Task: estimate the ωB97M-V//ωB97X-D3(BJ) result for the reactant complex of the gas-phase ligand exchange HfCl4 + SiH3N(CH3)2 → Hf(N(CH3)2)Cl3 + SiH3Cl (singlet) (remark: not checked against measurements).
Answer: enthalpy relative to the separated reactants at 298 K -80.2 kJ mol⁻¹

Task: estimate the DFT-HSE06 result for a Si DB backed by three Si atoms near the Si(001)/SiO2 interface, interface model 3 (0.8 Å into the Si from interface 2, total charge +1, reaction: Si-H + H in a bond of the channel → bare Si + H2) (remark: one path at one site in one model; the H2 is bound to the site; this method missed its lab check).
Answer: transition-state energy ETS referenced to an isolated neutral DB, H2(g) and a hole at the silicon valence band edge 0.50 eV and product-state energy referenced to the neutral dangling bond alone, gaseous H2 and a hole at the valence band edge of Si 0.13 eV

Q: What does DFT-r2SCAN give for a molybdenum-on-nickel substitution (Mo_{Ni}) in NiAl (Pm-3m) (remark: not checked against measurements)?
A: The solution energy of Mo relative to bulk Mo and bulk Ni is 1.94 eV.

Q: What does DFT-r2SCAN give for Li on Ni's site in NiSi2 (Fm-3m) (remark: not checked against measurements)?
A: The V_rel is 4.6 Å^3, the dE_f/dε for biaxial strain in the (001) plane, tension positive is -28 meV/% and the strain coefficient of the formation energy for uniaxial stress along [100], tension positive is -8 meV/%.

Q: What does PBE0-D3(BJ)/SMD//B3LYP-D4 with no outer waters give for the aqueous equilibrium [Cu(H2O)4]⁺ + NO2⁻ ⇌ [Cu(NO2)(H2O)3] + H2O (ligand, in any protonation state: nitrite) (remark: the same calculation in ωB97M-V/SMD missed its lab check; the method's mean absolute error on like measurements is 8.8 log units)?
A: The log10 of the association constant at 25 °C is 5.8.

Task: estimate the r2SCAN-D4//ωB97X-D3(BJ) result for gaseous IrF3(OH)⁺ (singlet, cation of: trifluoro(hydroxo)iridium) (remark: a ground state's spin is unsure).
Answer: E(triplet) − E(singlet) -0.17 eV and electronic energy difference E(quintet) − E(singlet) 0.05 eV

Task: estimate the ωB97X-D3(BJ) result for the transition state of the gas-phase reaction HfCp2Cl2 + cyclo[OSiH2OSiH2OSiH2] → Hf(OSiH2OSiH2OSiH2Cl)Cp2Cl (singlet path; second reactant: a molecular model of a siloxane ring of three Si; surface modeled: silica).
Answer: d(Hf–Cl) of the breaking bond 2.89 Å, MBO(Hf–Cl) for the breaking bond 0.39, d(Si–O) of the breaking bond 2.06 Å, MBO(Si–O) for the breaking bond 0.47, Hf···O separation in the nascent bond 2.13 Å and Mayer bond order of the developing hafnium–oxygen bond 0.48

Task: estimate the PBEsol ΔSCF on HSE06+D3(BJ) geometries result for an O atom (bonded to 1 H at 0.96 Å and 2 Hf at 2.12 to 2.18 Å; 1.2 Å into the amorphous HfO2 from the interface) in a stack of monolayer MoS2 capped with amorphous HfO2 (remark: atoms' shifts narrowly missed their lab check; one small model of the interface).
Answer: O 1s chemical shift from the average binding energy in the bulk-like region of the amorphous HfO2 1.41 eV, initial-state contribution to the O 1s core-level shift relative to the mean line inside the amorphous HfO2 0.78 eV and final-state screening component of the O 1s XPS shift from the mean line in the bulk-like region of the amorphous HfO2 0.63 eV

Q: What does DFT (LDA) give for planar-constrained hexagonal h-GaN with 16.7% of the cations replaced by Ca and 16.7% by Zr (σ = 0, single SQS configuration, Ga32Ca8Zr8N48) (remark: not checked against measurements)?
A: The cell length a is 3.474 Å and the c lattice parameter is 4.622 Å.

Task: estimate the RPBE on r2SCAN geometries result for vacancy-assisted tungsten migration in V2N (P-31m) (occupying the V lattice site, associated with a missing V atom) (remark: not checked against measurements; a lower path may be missing; activation energies built on it missed their lab check).
Answer: barrier to long-range 3D migration 3.32 eV and highest saddle-point energy for solute jumps, relative to the most stable solute–vacancy pair 2.91 eV

Q: What does r2SCAN+rVV10 give for O-covered TiN(100) at a coverage of 5.6 O atoms/nm², starting from the clean surface (in-plane supercell area: 0.71 nm2) (remark: a rebuilt layer, which a real surface needn't reach)?
A: The work function Φ is 4.69 eV and the work function change upon surface modification is 1.89 eV.

Q: What does optB88-vdW//r2SCAN+rVV10 give for the reaction nPrCOOH → C4H7O* + O* + H* (in which further bonds part too; nPrCOOH = butanoic acid) on bare W(110) (1.13 nm² cell) (remark: r2SCAN+rVV10 missed its lab check on barriers)?
A: The transition-state energy relative to the separated reactants is -1.31 eV.

Task: estimate the rev-vdW-DF2 result for the dissociation of adsorbed NH3 into adsorbed NH2 and H on Cu(111) (remark: not checked against measurements).
Answer: reaction energy relative to isolated adsorbed species, without coadsorbate interactions 0.54 eV

Task: estimate the DFT-r2SCAN result for an O atom (bonded to 1 Ga and 3 Zn; 3.31 Å from the defect) at interstitial H (charge +1; as a hydroxyl; nearest metals Zn at 2.4 Å, Ga at 2.4 Å, In at 2.4 Å, Ga at 2.8 Å and In at 2.8 Å) in a-In–Ga–Zn–O with cation ratio In:Ga:Zn = 1:2:1 (remark: such values missed their lab check; a learned potential made the glass).
Answer: ¹⁷O quadrupole coupling constant (C_Q) -2.10 MHz and quadrupole asymmetry parameter η 0.60

Q: What does r2SCAN+rVV10 give for TaCl5 adsorbed on a full inhibitor layer of butanethiol (bound by BuSH → C4H9S* + ½ H2; 5.9 per nm²) on Mo(110) (clean surface) (1.54 nm² periodic slab model)?
A: The nearest-neighbour distance from the molecule's Ta to inhibitor H is 2.65 Å, the h(Ta) of the precursor above the uppermost heavy atom of the unperturbed layer is 3.0 Å and the adsorbate net charge from Bader analysis is -0.39 e.

Task: estimate the r2SCAN-D4/SMD//B3LYP-D4 result for the aqueous cleavage of the Si-Si bond of Si(OSiH3)3-SiH3 (a cluster model of silicon under its native oxide) by HF (3 additional explicit water molecules, 1 M etchant, associative mechanism) (remark: this method missed its lab check; the change with temperature is unreliable).
Answer: common logarithm of the transition-state theory (TST) rate per bond per second in 1 molar etchant at 80 °C -3.5

Task: estimate the r2SCAN+rVV10 result for a freestanding (011)-oriented HfO2 thin film 8 cation layers thick, cut from the ferroelectric orthorhombic Pca2_1 phase (polar axis along c, each face with 3 extra O in peroxide form per 37 Å² surface cell) (remark: not checked against measurements).
Answer: distance between cation planes 7 and 8, counting from the positively polarised side 1.634 Å

Q: What does HSE06-D3(BJ)//r2SCAN+rVV10 give for the reaction C8H18O3P* + H2 → OctPO3H2 + H* at a full inhibitor layer of octylphosphonic acid (bound by OctPO3H2 + OH* → PC8H18O3* + H2O; 0.7 per nm²) on methylated amorphous SiO2 (a model of SiOCH), with 2.8 Si-CH3 and 1.4 OH per nm² (1.45 nm² cell) (remark: r2SCAN+rVV10 missed its lab check on layers' densities and losses; one patch of a glass that a learned potential made; the slab may have a lower form)?
A: The reaction energy from the separated reactants to the adsorbed products is 0.85 eV, the reaction energy including product desorption, relative to the separated reactants is 1.75 eV and the E_des of the gaseous product is 0.91 eV.

Q: What does LAK give for RhIn3 (P4_2/mnm) (r2SCAN-optimized geometry)?
A: The ρ₀λ product along a (constant mean free path approximation) is 47.2 ×10⁻¹⁶ Ω m², the product of bulk resistivity and electron mean free path for current along c, with constant mean free path is 32.7 ×10⁻¹⁶ Ω m² and the ρ0λ from the directionally averaged conductivity in the constant-mean-free-path approximation is 41.1 ×10⁻¹⁶ Ω m².

Task: estimate the ωB97M-V//ωB97X-D3(BJ) result for the reaction CHFI(g) + e⁻ → CHI⁺(g) + F(g) + 2e⁻ (remark: not checked against measurements).
Answer: reaction threshold energy from thermochemistry at 0 K 13.48 eV

Q: What does PBE0-D3(BJ)/SMD//B3LYP-D4 give for the splitting of the silicon model compound SiH2(SiH3)-SiH3 at the Si-Si bond by HCl in water (3 additional explicit water molecules, 1 M preassociated etchant, direct pathway without adduct formation) (remark: this method missed its lab check)?
A: The Gibbs energy change ΔG for forming the prereaction complex from the separated reactants at 25 °C is 28.2 kJ mol⁻¹, the Gibbs energy of the transition state relative to the separated reactants (Si-Cl forms, Si-Si breaks and H transfer, 25 °C) is 130.8 kJ/mol and the G(product complex) − G(separated reactants) at 25 °C is -8.1 kJ mol⁻¹.

Task: estimate the HSE06 on r2SCAN geometries result for an In atom (bonded to 5 O; to 6 O without the defect; 2.64 Å from the defect) at an O vacancy (charge 0; the missing O was bonded to 2 In, 1 Ga and 1 Zn; nearest metals Ga at 2.0 Å, Zn at 2.5 Å, In at 2.6 Å, In at 2.9 Å and Zn at 3.3 Å) in amorphous InGaZnO4 of low density (4.75 g/cm³) (remark: such values missed their lab check, which had only other elements; a learned potential made the glass).
Answer: ¹¹⁵In nuclear quadrupole coupling constant (C_Q) 282 MHz

Task: estimate the r2SCAN+rVV10 result for an isolated B adatom on Ir(111) (remark: not checked against measurements).
Answer: energy change on adsorbing an isolated atom on the surface (negative if bound) -6.656 eV

Q: What does HSE06 on r2SCAN geometries give for an O atom (bonded to 3 Ga; 2.88 Å from the defect) at interstitial H (charge -1; as a hydroxyl; nearest metals Ga at 2.4 Å, Ga at 2.4 Å, Ga at 2.5 Å, Ga at 2.8 Å and Ga at 3.2 Å) in amorphous Ga2O3 (remark: such values missed their lab check; a learned potential made the glass; metals trap two of the electrons, and in HSE06 such forms are almost never as stable as charge +1; includes a lasting rearrangement of the glass)?
A: The ¹⁷O quadrupole coupling constant (C_Q) is 6.76 MHz.

Task: estimate the r2SCAN+rVV10 with HSE06 band edges result for a carbon-on-tungsten substitution (C_{W}) in 2H-WS2.
Answer: E_ZPL (electron capture, initial charge 0) 0.90 eV, lattice relaxation energy for electron capture by the 0 charge state 0.05 eV and full width at half maximum of the emission band at 300 K for electron capture at charge 0 0.12 eV

Q: What does RPBE//rev-vdW-DF2 give for the elementary step Al(CH3)Cl2* → AlCl2* + CH3* on IrAl(110) with mixed Al/Ir termination (remark: an earlier saddle may be higher; only an estimate, as no saddle converged)?
A: The intrinsic activation energy of the surface step, from the adsorbed reactant is 0.16 eV and the transition-state energy relative to the gas-phase reactant is -0.77 eV.

Task: estimate the DFT-r2SCAN result for a single F atom inserted into amorphous MoN (mean over cells, at the highest saddle of the easiest endless path) (remark: a learned potential made the glass).
Answer: distance from F to the nearest host atom 2.08 Å and coordination number of F 6

Task: estimate the scalar-relativistic r2SCAN result for an isolated neutral P–Sn atom pair (lowest electronic state identified).
Answer: energy of the next electron configuration found above the lowest at 0.45 Å separation 0.01 eV, energy of the next electron configuration found above the lowest at 0.5 Å separation 0.98 eV, energy of the next electron configuration found above the lowest at 0.6 Å separation 0.71 eV, energy of the next electron configuration found above the lowest at 2 Å separation 0.55 eV and energy of the next electron configuration found above the lowest at 2.2 Å separation 0.03 eV

Task: estimate the LAK on r2SCAN geometries result for an O atom (bonded to 3 In at 2.07 to 2.28 Å) in In-Ga-O in the amorphous phase (In:Ga at. ratio 1:1) (undefected host, quenched structure no. 2) (remark: such values missed their lab check; a learned potential made the glass).
Answer: ¹⁷O quadrupole coupling constant (C_Q) 3.69 MHz

Q: What does scalar-relativistic LDA give for an isolated neutral F–Cu atom pair (lowest electronic state found, head-on collision, vs. center-of-mass energy) (remark: not checked against measurements)?
A: The closest-approach distance at 1 eV is 1.264 Å, the closest-approach distance at 3 eV is 1.225 Å, the closest-approach distance at 10 eV is 1.130 Å, the closest-approach distance at 30 eV is 0.986 Å, the closest-approach distance at 100 eV is 0.777 Å and the closest-approach distance at 300 eV is 0.578 Å.

Task: estimate the LC-ωPBE-D3(BJ)/SMD//B3LYP-D4 result for the aqueous cleavage of the B-N bond of B(OH)2-NHBH2 (a cluster model of boron nitride) by OH⁻ (3 additional explicit water molecules, 1 M etchant, associative mechanism) (remark: this method missed its lab check; the change with temperature is unreliable).
Answer: common logarithm of the transition-state theory (TST) rate per bond per second in 1 molar etchant at 80 °C 0.1

Task: estimate the PW6B95-D3(BJ)//ωB97X-D3(BJ) result for the reactant-side complex (gas-phase protolysis, InCl3 + HCOOH → In(HCOO)Cl2 + HCl) (S = 0) (remark: not checked against measurements).
Answer: enthalpy relative to the separated reactants at 298 K -89.5 kJ mol⁻¹